Calculated properties

orthorhombic dinickel silicide [Pnma], point defect Ni_i
functional: PBEsol + transition-state theory with r²SCAN vibrations
remark: the same calculation in r2SCAN missed its lab check on diffusion in compounds
lg D of the migrating defect in the [001] direction (c axis), D in cm² s⁻¹, 300 °C: -4.5

single Mo adatom on the Si-terminated C11b MoSi2(101) surface, bulk-truncated surface, most stable termination
functional: r²SCAN + transition-state theory with r²SCAN vibrations
remark: this method missed its lab check on pure metals' adatoms; a lower path may exist; this ideal face wouldn't be stable in equilibrium
log10 of the surface-defect hopping diffusivity in cm²/s at 300 °C, transverse to [010]: -15.8

tetragonal tungsten disilicide [I4/mmm], point defect Si_i
functional: r²SCAN + transition-state theory with r²SCAN vibrations
remark: this method missed its lab check on diffusion in compounds
lg D of the migrating defect in the [001] direction (c axis), D in cm² s⁻¹, 300 °C: -23.7